DFT results

r2SCAN gives Re substituting for Ni (ReNi) in cubic Ni₃Si in Pm3̄m a Re Bader charge of -0.19 e, a local magnetic moment on Re of 0.43 μB, a relaxation volume ΔV_rel of 6.7 Å^3, a shortest Re-Ni interatomic distance of 2.51 angstrom and a shortest Re-Si interatomic distance of 2.52 angstrom.

r2SCAN predicts that vacancy-assisted Re migration in cubic ScAl in Pm3̄m (starting from Re on Sc's site and a vacancy of Sc, whose lowest pair has Re moved to Al's site) has a Bader charge on Re at the saddle point of -3.56 e, a μ(Re) at the transition state of 0 μB, a saddle-point relaxation volume of -15.7 Å^3, a minimum Re-Al distance at the transition state of 2.64 angstrom and a minimum Re-Sc distance at the transition state of 2.83 angstrom.

r2SCAN gives the vacancy–Re complex (VSe–ReW) in 2H-WSe₂ (2H polytype, at the measured lattice, charge -1, atom: Re with 5 Se at 2.47 to 2.50 Å, part of the defect) a ground-state partial charge on rhenium from Bader analysis of 0.41 e.

r2SCAN gives an added Re atom in hexagonal VN in P6̄m2 (having taken the site of one V, which it pushed off) a Re Bader charge of 1.33 e, a local magnetic moment on Re of 0 μB, a relaxation volume ΔV_rel of 21.8 Å^3 and a shortest Re-N interatomic distance of 2.04 angstrom.